Simulation summary

Within DFT-HSE06, the scandium tin germanide ScSn₂Ge [No. 63] (remark: doubtful: it includes the strain energy of another functional's geometry) is found to have an excess enthalpy over a mechanical mixture of P63/mmc ScGe₃ and P63/mmc ScSn₃ of -36.71 meV/atom.